First-principles data

Q: What does transition-state theory on rev-vdW-DF2//r2SCAN+rVV10 give for the reaction Hf(NMe2)4 → Hf(NMe2)3* + NMe2* (Hf(NMe2)4 = tetrakis(dimethylamido)hafnium) at a full inhibitor layer of 1-hexene (bound by BuCHCH2 → C6H11* + ½ H2; 4.4 per nm²) on bare ruthenium(0001) (cell footprint 1.57 nm², gas pressure set to 10 Pa) (remark: not checked against measurements; from a constrained structure, not a true saddle; with estimated vibrations)?
A: The log10[k(250 °C)/s⁻¹] for the adsorbed precursor state reacting is -35.6.

Q: What does r2SCAN+rVV10 give for the reaction [C4H9S]* + HfCp(OMe)3 → OMe* + [C4H9S]Hf(C5H5)(OMe)2 (HfCp(OMe)3 = (cyclopentadienyl)trimethoxohafnium) at a full inhibitor layer of butanethiol (bound by BuSH + OH* → C4H9S* + H2O; 3.3 per nm²), less one molecule per cell, on amorphous HfO₂ with 6.7 OH/nm² (supercell area of 1.19 nm²) (remark: not checked against measurements; one patch of a glass that a learned potential made)?
A: The ΔE, separated reactants → separated products is 1.22 eV.

Q: What does optB88-vdW//r2SCAN+rVV10 give for the reaction [C6H6N]* + InCp → C5H5* + [C6H6N]In (InCp = (cyclopentadienyl)indium) at a full inhibitor layer of aniline (bound by aniline → C6H6N* + ½ H2; 4.5 per nm²) on clean TiN(100) surface (supercell area of 1.78 nm²) (remark: not checked against measurements; from a constrained structure, not a true saddle)?
A: The ETS relative to the separated reactants is 3.81 eV.

Q: What does HSE06-D3(BJ)//r2SCAN+rVV10 give for the reaction O-H* + Ru(EtCp)2 → O-Ru(EtCp)* + EtCpH (Ru(EtCp)2 = bis(ethylcyclopentadienyl)ruthenium) at a full inhibitor layer of (dimethylamino)dimethyl(octyl)silane (bound by SiMe2(nOct)(NMe2) + H* → SiC10H23* + C2H7N; 2.8 per nm²) on amorphous SiO₂ with 4.1 OH/nm² (supercell area of 1.45 nm²) (remark: not checked against measurements; from a constrained structure, not a true saddle; one patch of a glass that a learned potential made; the slab has a lower form)?
A: The ETS relative to the separated reactants is 6.99 eV and the activation barrier from the adsorbed state is 8.07 eV.

Task: estimate the r2SCAN+rVV10 result for the reaction MoCl5 → MoCl4* + Cl* at a full inhibitor layer of FC6H4NH2 (bound by FC6H4NH2 → C6H5NF* + ½ H2; 2.7 per nm²), less one molecule per cell, on bare tungsten(110) (supercell area of 1.48 nm²) (remark: the inhibitors move aside, over an unknown barrier).
Answer: net Bader charge of the reacting Mo atom at the TS 1.14 e and net Bader charge of the reacting Cl atom at the TS -0.58 e

Q: What does transition-state theory on r2SCAN+rVV10 give for the reaction [C2H4S2]H* + Ru(EtCp)2 → [C2H4S2]Ru(EtCp)* + EtCpH (Ru(EtCp)2 = bis(ethylcyclopentadienyl)ruthenium) at a full inhibitor layer of 1,2-ethanedithiol (bound by ethanedithiol → C2H5S2* + ½ H2; 6.1 per nm²) on bare Cu(111) (1.48 nm² cell, gas at 10 Pa) (remark: not checked against measurements; with estimated vibrations)?
A: The log10 of the site-normalised net rate (s⁻¹) at 150 °C, parallel reactions not considered is -11.2, the log10 of the site-normalised net rate (s⁻¹) at 250 °C, parallel reactions not considered is -9.2 and the log10 of the site-normalised net rate (s⁻¹) at 350 °C, parallel reactions not considered is -7.7.

Task: estimate the transition-state theory on HSE06-D3(BJ)//r2SCAN+rVV10 result for the reaction Ru(dmbd)(CO)3 → RuC9H10O3* (in which its C bonds to the surface's O; Ru(dmbd)(CO)3 = tricarbonyl(2,3-dimethylbutadiene)ruthenium) on amorphous Al₂O₃ with no terminating surface groups (cell footprint 1.11 nm², gas pressure set to 10 Pa) (remark: r2SCAN+rVV10 missed its lab check on sticking probabilities; one patch of a glass that a learned potential made).
Answer: Arrhenius Ea of the reaction from the adsorbed state at 250 °C 0.37 eV, log10[k(250 °C)/s⁻¹] for the adsorbed precursor state reacting 9.5, log10(k_−1/s⁻¹) for the reverse step at 250 °C 7.2 and log10 of the forward turnover frequency in s⁻¹ at 250 °C, neglecting the reverse reaction 4.1